At the rev-vdW-DF2 level, Au_1 on monolayer MoS2 (remark: the same calculation in r2SCAN+rVV10 missed its lab check on barriers) shows a ΔE_hop, easy direction of 0.047 eV. At the r2SCAN level, amorphous WN (without spin) (remark: not checked against measurements; a learned potential made the glass) shows a mass density (ρ_m) of 14.01 g/cc and a density of states at the Fermi level of 0.30 states/(eV atom). At the RPBE ΔSCF on r2SCAN+rVV10 geometries level, an N atom (bonded to 2 C and Sn; one of 2 alike) of intact adsorbed Sn(NMe2)4 on 0.25 ML O(hcp)/Ru(0001)-(2×2) (coverage 0.99 per nm²) (remark: its lab check passed, but had no case like this; at best metastable, as a reacted form is lower; a bond of the surface opens) shows a BE(N 1s) relative to the Fermi edge with single-line experimental calibration of 397.12 eV. At the r2SCAN+rVV10 level, an Au(110) substrate with a pseudomorphic Ni coating (remark: this method missed its lab check on wetting; two layers have merged into one denser, buckled layer) shows an energy per atom to add ML 3, referenced to strain-free bulk metal of -0.03 eV. At the r2SCAN+rVV10//rev-vdW-DF2 level, Ni(acac) adsorbed on Al/Ni-terminated NiAl(110) precovered with 12.8 Al per nm² (0.94 nm² cell, acac: acetylacetonate) (remark: the same calculation in rev-vdW-DF2 missed its lab check on clean surfaces; an adsorbed state may be short-lived; it binds differently on the clean surface) shows a shift in adsorption energy vs. the clean surface (positive if weaker) of -1.60 eV. At the HSE06-D3(BJ)//r2SCAN+rVV10 level, the reaction Si-H* + Ru(EtCp)2 → Si-Ru(EtCp)* + EtCpH (Ru(EtCp)2 = bis(ethylcyclopentadienyl)ruthenium) on 4H-SiC(0001), with one H on each top Si atom (0.98 nm² cell) (remark: r2SCAN+rVV10 missed its lab check on barriers; a lower path may exist; on the hexagonally stacked one of this polytype's two terraces; the saddle covers only part of the step; the saddle may be that of another motion) shows a saddle-point energy relative to the isolated reactants of 2.70 eV. At the binary-encounter-Bethe (BEB) theory on Hartree-Fock orbitals with an ωB97M-V threshold level, gaseous ReO2Cl (name: chlorodioxorhenium) (remark: not checked against measurements; Hartree-Fock's electronic state may differ from DFT's) shows a maximum total ionisation cross section by electron impact of 9.21 Å² and an electron energy at the ionization cross section maximum of 88 eV. At the RPBE level, the bcc Mo(110)/N (12.5 atoms/nm²)/bcc Mo(110) interface (listed from the bottom up, close-packed rows parallel) (remark: the same calculation in r2SCAN missed its lab check; an idealized interface) shows a work of separation W_sep at the weakest plane of 2.29 J m⁻². At the r2SCAN+rVV10 level, the etch step (*Si)SiF3 → *SiF + SiF2(g) (SiF2 leaving; once the site has reacted with 2 HF) on Si(111) capped by a monolayer of H, one on each topmost Si (1.15 nm² cell) (remark: this method missed its lab check on barriers) shows a kinetic barrier of 2.44 eV and a barrier for the reverse step, starting from the adsorbed products of 0.66 eV. According to LAK on r2SCAN geometries, an O atom (neighbours Ga at 1.83 Å (which has 4 O), Zn at 1.95 Å (4 O), Zn at 2.03 Å (5 O), In at 2.19 Å (5 O); 3.55 Å from the defect) at interstitial H (charge -1; as H on metal; nearest metals Zn at 1.7 Å, In at 1.9 Å, In at 2.9 Å, Zn at 3.1 Å and In at 3.5 Å) in amorphous phase of In-Ga-Zn-O with 5:1:3 cation stoichiometry (remark: such values missed their lab check; a learned potential made the glass; usually not the lowest form at this charge; includes a lasting rearrangement of the glass) has a ¹⁷O NMR quadrupolar coupling parameter C_Q of 2.24 MHz and an EFG asymmetry parameter η of 0.79. At the rev-vdW-DF2 level, the reaction Ta(N(CH3)2)* → Ta(CH3NCH2)* + H* on Al-terminated Al3Ta(110) (remark: this method puts whole depositions too far uphill) shows a surface reaction energy ΔE, each adsorbate in its own cell of 0.23 eV. At the ωB97M-V//ωB97X-D3(BJ) level, the gas-phase dissociation TiCpBr2⁺ → TiBr2 + Cp⁺ (remark: not checked against measurements) shows an energy of dissociation at 0 K of 4.38 eV.